Simulation summary

r2SCAN meta-GGA predicts that ScTiO₂(AsO₄) (Pna2₁) has a mass density of 4.00 g/cm³, an energy relative to competing phases of 98 meV atom⁻¹ and a crystal binding energy relative to isolated atoms of 5.84 eV atom⁻¹. DFT (PBEsol) gives Na₅Mg₃Ti₂S₁₀ (C2/m) a magnetic moment of 0.00 μB per atom. r2SCAN+rVV10 gives CrZr3O9 (P-3) a computed smallest valence-to-conduction band separation at the same k-point of 3.24 eV. r2SCAN meta-GGA predicts that Ti₃ZnGa₃Al₃ (Amm2) has a mass density of 5.44 g/cm³, an energy relative to competing phases of 7 meV atom⁻¹, a crystal binding energy relative to isolated atoms of 3.93 eV atom⁻¹ and a density of states at the Fermi level of 0.39 per eV per atom.